Computed values

## Hf5ZrCN5 (space group Cm)
WC results
remark: doubtful: it includes the strain energy of another functional's geometry
E_mix (ref. Hf6CN5 and Zr6CN5, both C2/m): -4.791 meV/atom